Simulation summary

Bi2OF3 (No. 224) was studied in r2SCAN+rVV10, where its plasma frequency along the a axis equals 3.15 eV, its plasma frequency ωp along b equals 3.15 eV, its ωp,c equals 3.15 eV and its ωp (maximum over directions) equals 3.15 eV.
Within HSEsol, Sn2P2S6 (No. 36) (remark: without LO-TO splitting) is found to have a top zone-centre optical mode of 621 cm-1.
MnTiGeO5 (P-1) was studied in derived from displacements and Berry phases for the dielectric response (r2SCAN+U), where its ω_min of the polar optical modes equals 77 cm-1.
Within r2SCAN meta-GGA, HfNb2Cu (No. 131) is found to have a volumetric mass density of 10.21 g cm⁻³, an energy relative to the most stable decomposition products of 154 meV per atom, an E_coh of 5.72 eV atom⁻¹ and a density of states at the Fermi level of 0.99 per eV per atom.